Computed values

Crystal & System & Theory & Remark & Result \\
\hline
CH$_3$OH* dissociation to CH$_3$O* + H* at the (100) surface of rhodium & - & harmonic transition-state theory on RPBE//rev-vdW-DF2 & - & log10 of the forward rate constant in s⁻¹ (200 °C) 7.1; log10 of the forward rate constant in s⁻¹ (300 °C) 8.0; log10 of the forward rate constant in s⁻¹ (400 °C) 8.6; log10 of the backward rate constant in s⁻¹ (300 °C, per site at unit coverages) 6.4; log10 of the reaction probability per collision from the gas (300 °C) -7.5 \\
the reaction AlH(dmap)* → AlH* + dmap* on Al/Cu-terminated θ-CuAl2(101) & dmap: 1-dimethylamino-2-propoxide & harmonic transition-state theory on r2SCAN+rVV10//rev-vdW-DF2 & the same calculation in rev-vdW-DF2 missed its lab check on barriers; the surface itself rearranges; DFT didn't follow the whole path & log10 of the forward rate constant in s⁻¹ (200 °C) -1.6; log10 of the forward rate constant in s⁻¹ (300 °C) 0.8; log10 of the forward rate constant in s⁻¹ (400 °C) 2.5; log10 of the backward rate constant in s⁻¹ (300 °C, per site at unit coverages) 6.3 \\
WO$_2$Cl$_2$* → WO$_2$Cl* + Cl* on O-precovered, Si-terminated tetragonal WSi$_2$(112) (12.9 O/nm²) & in-plane cell area 1.24 nm² & harmonic transition-state theory on r2SCAN+rVV10//rev-vdW-DF2 & the same calculation in rev-vdW-DF2 missed its lab check on clean surfaces' barriers; the surface itself rearranges; an adsorbed state may be short-lived; it may split as it lands; may include a further rebuilding of the surface & log10 of the forward rate constant in s⁻¹ (200 °C) 0.4; log10 of the forward rate constant in s⁻¹ (300 °C) 2.4; log10 of the forward rate constant in s⁻¹ (400 °C) 3.8 \\
reaction Ir(EtCp)(cod)* → Ir(cod)* + (EtCp)* on Ir(211) precovered with 5.5 H per nm² & 1.82 nm² cell, cod: 1,5-cyclooctadiene & harmonic transition-state theory on optB88-vdW//rev-vdW-DF2 & the same calculation in rev-vdW-DF2 missed its lab check on clean surfaces' barriers; an adsorbate's ring lies on the surface, and has nearly left its metal; the barrier may be far too high, as the path may not begin at the reactant's lowest pose; DFT didn't follow the whole path; may be too fast, as any rise to the separated fragments isn't counted & log10 of the forward rate constant in s⁻¹ (200 °C) -8.4; log10 of the forward rate constant in s⁻¹ (300 °C) -4.2; log10 of the forward rate constant in s⁻¹ (400 °C) -1.2 \\
the reaction AlH(CH3)2* → AlH(CH3)* + CH3* on Al-terminated γ-TiAl(110) precovered with 4.4 N(CH3)2 per nm² & 1.37 nm² cell & harmonic transition-state theory on optB88-vdW//rev-vdW-DF2 & the same calculation in rev-vdW-DF2 missed its lab check on clean surfaces' barriers; the layer rearranges into a higher form than its reference, and a lower one may exist; an adsorbed state may be short-lived; only an estimate, as no saddle converged; further bonds break past the saddle & log10 of the forward rate constant in s⁻¹ (200 °C) 5.6; log10 of the forward rate constant in s⁻¹ (300 °C) 6.7; log10 of the forward rate constant in s⁻¹ (400 °C) 7.6 \\
elementary step HCl(ads) + O(ads) → OH(ads) + Cl(ads) on Ni(111) & - & harmonic transition-state theory on RPBE//rev-vdW-DF2 & the path may rise further; only an estimate, as no saddle converged & log10 of the forward rate constant in s⁻¹ (200 °C, per site at unit coverages) 10.9; log10 of the forward rate constant in s⁻¹ (300 °C, per site at unit coverages) 10.9; log10 of the forward rate constant in s⁻¹ (400 °C, per site at unit coverages) 10.9; log10 of the backward rate constant in s⁻¹ (300 °C, per site at unit coverages) 2.8 \\
HCOOH* → HCO* + OH* on Mo(321) precovered with 5.4 I atoms/nm² & in-plane cell area 1.11 nm² & harmonic transition-state theory on r2SCAN+rVV10//rev-vdW-DF2 & the same calculation in rev-vdW-DF2 missed its lab check on clean surfaces' barriers; the layer rearranges into a higher form than its reference, and a lower one may exist & log10 of the forward rate constant in s⁻¹ (200 °C) 9.0; log10 of the forward rate constant in s⁻¹ (300 °C) 9.7; log10 of the forward rate constant in s⁻¹ (400 °C) 10.2; log10 of the backward rate constant in s⁻¹ (300 °C, per site at unit coverages) -4.3 \\
reaction Ru(cymene)(chd)* → Ru(cyclo[C(CH(CH2)(CH3))CHCHC(CH3)CHCH])(chd)* + H* on Ru(10-15) precovered with 5.9 O per nm² & 1.69 nm² cell, chd: 1,3-cyclohexadiene, cymene: p-cymene & harmonic transition-state theory on optB88-vdW//rev-vdW-DF2 & the same calculation in rev-vdW-DF2 missed its lab check on clean surfaces' barriers; the layer rearranges into a higher form than its reference, and a lower one may exist; an adsorbate's ring lies on the surface, and has nearly left its metal; an adsorbed state may be short-lived; it may split as it lands; the search may have missed a lower arrangement of the layer; may be too fast, as any rise to the separated fragments isn't counted & log10 of the forward rate constant in s⁻¹ (200 °C) 6.4; log10 of the forward rate constant in s⁻¹ (300 °C) 7.5; log10 of the forward rate constant in s⁻¹ (400 °C) 8.2 \\
the reaction Hf(CH2)* → Hf* + CH2* on Si-terminated HfSi(210) (axes b < c < a) & - & harmonic transition-state theory on r2SCAN+rVV10//rev-vdW-DF2 & the same calculation in rev-vdW-DF2 missed its lab check on barriers & log10 of the forward rate constant in s⁻¹ (200 °C) 0.8; log10 of the forward rate constant in s⁻¹ (300 °C) 2.8; log10 of the forward rate constant in s⁻¹ (400 °C) 4.1; log10 of the backward rate constant in s⁻¹ (300 °C, per site at unit coverages) 7.7 \\
reaction SiH$_3$N(CH$_3$)$_2$* → SiH$_2$N(CH$_3$)$_2$* + H* on Co/Si-terminated CoSi(100) precovered with 1.9 (Cp) per nm² & in-plane cell area 1.56 nm² & harmonic transition-state theory on r2SCAN+rVV10//rev-vdW-DF2 & the same calculation in rev-vdW-DF2 missed its lab check on clean surfaces' barriers; it may split as it lands; the slab's lower magnetic state isn't used; may be too fast, as any rise to the separated fragments isn't counted & log10 of the forward rate constant in s⁻¹ (200 °C) 12.9; log10 of the forward rate constant in s⁻¹ (300 °C) 13.0; log10 of the forward rate constant in s⁻¹ (400 °C) 13.0 \\
the reaction Al(C2H5)3* → Al(C2H5)2* + C2H5* on Al/Ni-terminated NiAl(110) precovered with 3.0 Me-amd per nm² & 1.64 nm² cell, Me-amd: N,N'-dimethylacetamidinate & harmonic transition-state theory on optB88-vdW//rev-vdW-DF2 & the same calculation in rev-vdW-DF2 missed its lab check on clean surfaces' barriers; the barrier may be too high, as the path starts above the reactants' lowest state; may be too fast, as any rise to the separated fragments isn't counted & log10 of the forward rate constant in s⁻¹ (200 °C) -11.6; log10 of the forward rate constant in s⁻¹ (300 °C) -8.0; log10 of the forward rate constant in s⁻¹ (400 °C) -5.6; log10 of the reaction probability per collision from the gas (300 °C, if the layer doesn't block it) -18.9 \\
*SiH$_3$CH$_3$ → *CH$_3$ + *SiH$_3$ on NiSi(111) (Ni/Si-terminated, Si precoverage 2.6 nm⁻²) & in-plane cell area 1.16 nm² & harmonic transition-state theory on optB88-vdW//rev-vdW-DF2 & the same calculation in rev-vdW-DF2 missed its lab check on clean surfaces' barriers & log10 of the forward rate constant in s⁻¹ (200 °C) -5.9; log10 of the forward rate constant in s⁻¹ (300 °C) -3.2; log10 of the forward rate constant in s⁻¹ (400 °C) -1.2; log10 of the backward rate constant in s⁻¹ (300 °C, per site at unit coverages) -9.1; log10 of the reaction probability per collision from the gas (300 °C) -14.6 \\
Ru(CO)$_5$* → Ru(CO)$_4$* + CO* on Al-terminated RuAl(100) with 6.2 CO nm⁻² preadsorbed & in-plane cell area 1.61 nm² & harmonic transition-state theory on rev-vdW-DF2 & this method missed its lab check on clean surfaces' barriers; may be too fast, as any rise to the separated fragments isn't counted & log10 of the forward rate constant in s⁻¹ (200 °C) 11.0; log10 of the forward rate constant in s⁻¹ (300 °C) 11.7; log10 of the forward rate constant in s⁻¹ (400 °C) 12.2 \\
reaction SiHCl3* → SiCl3* + H* on Si-terminated MnP-type RhSi(011) (axes b < a < c) precovered with 3.8 CH2CHCH2 per nm² & in-plane cell area 1.58 nm² & harmonic transition-state theory on rev-vdW-DF2 & this method missed its lab check on clean surfaces' barriers; the layer has a lower arrangement that the search missed; the layer rearranges into a higher form than its reference, and a lower one may exist; may be too fast, as any rise to the separated fragments isn't counted; further bonds break past the saddle & log10 of the forward rate constant in s⁻¹ (200 °C) 6.3; log10 of the forward rate constant in s⁻¹ (300 °C) 7.3; log10 of the forward rate constant in s⁻¹ (400 °C) 7.9 \\
reaction MoF$_6$* + SiCl$_3$* → MoF$_5$* + SiCl$_3$F* on the Si-terminated Mo$_5$Si$_3$(110) surface & - & harmonic transition-state theory on r2SCAN+rVV10//rev-vdW-DF2 & the same calculation in rev-vdW-DF2 missed its lab check on barriers; further bonds break past the saddle & log10 of the forward rate constant in s⁻¹ (200 °C, per site at unit coverages) -6.1; log10 of the forward rate constant in s⁻¹ (300 °C, per site at unit coverages) -2.7; log10 of the forward rate constant in s⁻¹ (400 °C, per site at unit coverages) -0.4; log10 of the backward rate constant in s⁻¹ (300 °C, per site at unit coverages) -6.7 \\
the reaction Ti(CH3CH(CH3)O)3* → TiO(CH3CH(CH3)O)2* + CH3CHCH3* on N/Ti-terminated TiN(100) & - & harmonic transition-state theory on r2SCAN+rVV10//rev-vdW-DF2 & the same calculation in rev-vdW-DF2 missed its lab check on barriers & log10 of the forward rate constant in s⁻¹ (200 °C) 6.0; log10 of the forward rate constant in s⁻¹ (300 °C) 7.2; log10 of the forward rate constant in s⁻¹ (400 °C) 8.1; log10 of the backward rate constant in s⁻¹ (300 °C, per site at unit coverages) -1.3 \\
Al(CH$_3$CH(CH$_2$)CH$_3$)2Cl* → Al(CH$_3$CH(CH$_2$)CH$_3$)2* + Cl* on the Al/Cu-terminated η2-CuAl(001) surface (axis setting b < c < a) & - & harmonic transition-state theory on optB88-vdW//rev-vdW-DF2 & the same calculation in rev-vdW-DF2 missed its lab check on barriers & log10 of the forward rate constant in s⁻¹ (200 °C) 8.1; log10 of the forward rate constant in s⁻¹ (300 °C) 9.0; log10 of the forward rate constant in s⁻¹ (400 °C) 9.6; log10 of the backward rate constant in s⁻¹ (300 °C, per site at unit coverages) 10.8; log10 of the reaction probability per collision from the gas (300 °C) 0.0 \\
elementary step SiH$_3$Cl* → SiH$_3$* + Cl* on the Cl-precovered (9.9 per nm²) Si-terminated CoSi$_2$(111) surface & in-plane cell area 1.12 nm² & harmonic transition-state theory on r2SCAN+rVV10//rev-vdW-DF2 & the same calculation in rev-vdW-DF2 missed its lab check on clean surfaces' barriers; the surface itself rearranges; the layer has a lower arrangement that the search missed; the saddle has no imaginary mode on a rigid slab; the layer rearranges into a higher form than its reference, and a lower one may exist; may include a further rebuilding of the surface; DFT didn't follow the whole path & log10 of the forward rate constant in s⁻¹ (200 °C) -25.7; log10 of the forward rate constant in s⁻¹ (300 °C) -19.5; log10 of the forward rate constant in s⁻¹ (400 °C) -15.2 \\
Langmuir–Hinshelwood step MoCl$_4$* + Si* → MoCl$_3$* + SiCl* on Si-precovered (8.9 Si per nm²), Si-terminated Mo$_3$Si(110) & in-plane cell area 1.35 nm² & harmonic transition-state theory on rev-vdW-DF2 & this method missed its lab check on clean surfaces' barriers; may be too fast, as any rise to the separated fragments isn't counted & log10 of the forward rate constant in s⁻¹ (200 °C, per site at unit coverages) 6.6; log10 of the forward rate constant in s⁻¹ (300 °C, per site at unit coverages) 7.7; log10 of the forward rate constant in s⁻¹ (400 °C, per site at unit coverages) 8.5 \\
dissociation of adsorbed SiH$_3$Cl into adsorbed SiH$_3$ and Cl on the Br-covered, Si-terminated TaSi$_2$(10$\bar{1}$2) surface (7.9 Br nm⁻²) & in-plane cell area 1.53 nm² & harmonic transition-state theory on RPBE//rev-vdW-DF2 & the surface itself rearranges; an adsorbed state may be short-lived; the layer has a lower arrangement that the search missed; the layer rearranges into a higher form than its reference, and a lower one may exist; may include a further rebuilding of the surface; the reactant is unbound in this method, so this means little & log10 of the forward rate constant in s⁻¹ (200 °C) -19.5; log10 of the forward rate constant in s⁻¹ (300 °C) -14.4; log10 of the forward rate constant in s⁻¹ (400 °C) -10.9 \\
Al(CH$_3$CH(CH$_2$)CH$_3$)2* + ZrCl$_4$* → Al(CH$_3$CH(CH$_2$)CH$_3$)2Cl* + ZrCl$_3$* on Al-terminated D0_23 ZrAl$_3$(110) & - & harmonic transition-state theory on RPBE//rev-vdW-DF2 & further bonds break past the saddle & log10 of the forward rate constant in s⁻¹ (200 °C, per site at unit coverages) 0.9; log10 of the forward rate constant in s⁻¹ (300 °C, per site at unit coverages) 2.9; log10 of the forward rate constant in s⁻¹ (400 °C, per site at unit coverages) 4.4; log10 of the backward rate constant in s⁻¹ (300 °C, per site at unit coverages) 7.9 \\
SiH$_2$Cl$_2$* → SiHCl$_2$* + H* on the Ni-terminated (100) surface of δ-Ni$_2$Si (b < a < c setting) with 5.7 CO/nm² preadsorbed & in-plane cell area 1.05 nm² & harmonic transition-state theory on optB88-vdW//rev-vdW-DF2 & the same calculation in rev-vdW-DF2 missed its lab check on clean surfaces' barriers; the layer rearranges into a higher form than its reference, and a lower one may exist; an adsorbed state may be short-lived & log10 of the forward rate constant in s⁻¹ (200 °C) 12.8; log10 of the forward rate constant in s⁻¹ (300 °C) 12.9; log10 of the forward rate constant in s⁻¹ (400 °C) 13.0 \\
the reaction SiH2I2* → SiHI2* + H* on Si-terminated C54-TiSi2(111) precovered with 15.4 F per nm² & 1.36 nm² cell & harmonic transition-state theory on RPBE//rev-vdW-DF2 & the surface itself rearranges; the layer rearranges into a lower form than its reference; the layer has a lower arrangement that the search missed; counts from the reactant's rearranged layer; the top may be too high, as its layer is in a higher form than the reactant's; may include a further rebuilding of the surface; the reactant is unbound in this method, so this means little & log10 of the forward rate constant in s⁻¹ (200 °C) -0.5; log10 of the forward rate constant in s⁻¹ (300 °C) 1.8; log10 of the forward rate constant in s⁻¹ (400 °C) 3.5 \\
elementary step Ta(NH$_3$)I* → Ta(NH$_2$)(HI)* on the N termination of ε-TaN(10$\bar{1}$1) & - & harmonic transition-state theory on RPBE//rev-vdW-DF2 & the path's real top is probably higher; only an estimate, as no saddle converged & log10 of the forward rate constant in s⁻¹ (200 °C) -3.8; log10 of the forward rate constant in s⁻¹ (300 °C) -0.9; log10 of the forward rate constant in s⁻¹ (400 °C) 1.1; log10 of the backward rate constant in s⁻¹ (300 °C) 10.9 \\
Si$_3$H$_8$* → SiH$_3$SiH$_2$SiH$_2$* + H* over Si-terminated tetragonal MoSi$_2$(112) in the presence of 1.8 C$_6$H$_6$ per nm² & in-plane cell area 1.65 nm² & harmonic transition-state theory on r2SCAN+rVV10//rev-vdW-DF2 & the same calculation in rev-vdW-DF2 missed its lab check on clean surfaces' barriers & log10 of the forward rate constant in s⁻¹ (200 °C) 4.3; log10 of the forward rate constant in s⁻¹ (300 °C) 5.6; log10 of the forward rate constant in s⁻¹ (400 °C) 6.5 \\
the reaction SiN(C(CH3)(NCH3))(CH3)* → Me-amd* + Si* on Co(0001) & Me-amd: N,N'-dimethylacetamidinate & harmonic transition-state theory on RPBE//rev-vdW-DF2 & - & log10 of the forward rate constant in s⁻¹ (200 °C) 4.4; log10 of the forward rate constant in s⁻¹ (300 °C) 5.8; log10 of the forward rate constant in s⁻¹ (400 °C) 6.8; log10 of the backward rate constant in s⁻¹ (300 °C, per site at unit coverages) 11.0 \\
the reaction CH3NH2* → CH2NH2* + H* on Pt(111) & - & harmonic transition-state theory on rev-vdW-DF2 & this method missed its lab check on barriers & log10 of the forward rate constant in s⁻¹ (200 °C) 2.4; log10 of the forward rate constant in s⁻¹ (300 °C) 4.1; log10 of the forward rate constant in s⁻¹ (400 °C) 5.3; log10 of the backward rate constant in s⁻¹ (300 °C, per site at unit coverages) 3.2; log10 of the reaction probability per collision from the gas (300 °C) -0.8 \\
reaction Al(CH3CH(CH2)CH3)2(dmap)* → Al(CH3CH(CH2)CH3)2* + dmap* on Al-terminated Ni2Al3(10-11) & dmap: 1-dimethylamino-2-propoxide & harmonic transition-state theory on optB88-vdW//rev-vdW-DF2 & the same calculation in rev-vdW-DF2 missed its lab check on barriers & log10 of the forward rate constant in s⁻¹ (200 °C) 6.8; log10 of the forward rate constant in s⁻¹ (300 °C) 8.0; log10 of the forward rate constant in s⁻¹ (400 °C) 8.8; log10 of the backward rate constant in s⁻¹ (300 °C, per site at unit coverages) 5.2; log10 of the reaction probability per collision from the gas (300 °C) 0.0 \\
the reaction SiF2CH3* → CH3* + SiF2* on Si-terminated ZrSi2(021) (axes c < a < b) & - & harmonic transition-state theory on r2SCAN+rVV10//rev-vdW-DF2 & the same calculation in rev-vdW-DF2 missed its lab check on barriers & log10 of the forward rate constant in s⁻¹ (200 °C) -5.5; log10 of the forward rate constant in s⁻¹ (300 °C) -2.3; log10 of the forward rate constant in s⁻¹ (400 °C) 0.0; log10 of the backward rate constant in s⁻¹ (300 °C, per site at unit coverages) -4.6 \\